{"formula": "Al4Co2Sc3", "sg": "#174", "case": "ferromagnetic", "xc": "MS0", "density of electronic states g(E) within roughly 0.2 eV on either side of the Fermi level [states/eV per atom]": 0.534, "spin polarisation near the Fermi level [%]": -9.36, "largest on-site spin moment [μB]": 0.745}
{"formula": "Mg4O5V", "sg": "#87", "case": "ferromagnetic alignment", "xc": "AM05", "largest on-site spin moment [μB]": 2.115}
{"formula": "Na2LiCa6N3S3", "sg": "C2/m", "xc": "PET-OMat-S (machine-learned potential)", "E_f [eV atom⁻¹]": -1.12}
{"formula": "LiH4PCO3", "sg": "#14", "case": "uniaxial [010] strain of -1.2%", "xc": "r2SCAN+D3(BJ)-ATM", "electron effective mass [m₀]": 0.61}
{"formula": "RbMgAuTe2", "sg": "I-4m2", "xc": "PBEsol", "remark": "doubtful", "directional harmonic mean hole mass ⟨1/m_h*⟩⁻¹ [m₀]": 0.780}
{"formula": "Ge2Pd5Sr", "sg": "#71", "xc": "r2SCAN", "V/N [A^3/atom]": 17.9}
{"formula": "L12 AlPt3", "case": "ε_biax = +2% in the (111) plane", "xc": "r2SCAN", "density of electronic states g(E) within roughly 0.2 eV on either side of the Fermi level [states/eV per atom]": 0.661, "mean magnitude of the group velocity on the Fermi surface [10⁵ m/s]": 3.999, "mean biaxial stress (tension positive) [GPa]": 7.486}
{"formula": "ordered Cs1.5K1.5H2F", "sg": "#5", "xc": "HSE06", "calculated E_g [eV]": 4.06}
{"formula": "Ba2NiPdSb2", "sg": "#187", "xc": "HSE12", "remark": "doubtful", "V/N [A^3/atom]": 29.7}
{"formula": "HgPb3Te4", "sg": "#166", "xc": "GW (G₀W₀@r2SCAN)", "calculated E_g [eV]": 0.45}
{"formula": "C8CoEu6Fe", "sg": "#2", "xc": "PET-OMat-S (machine-learned potential)", "bulk modulus B [GPa]": 74}
{"formula": "F2NiS2", "sg": "#12", "xc": "OFR2", "density of electronic states g(E) within roughly 0.2 eV on either side of the Fermi level [states/eV per atom]": 0.479, "spin polarisation near the Fermi level [%]": -50.68, "largest on-site spin moment [μB]": 1.612}